Calculated properties

According to rev-vdW-DF2, hexagonal tin sulfide SnS [P6$_{3}$mc, no. 186] (on the lattice of PbS) (remark: without LO-TO splitting) has a highest zone-center phonon frequency of 235 cm-1.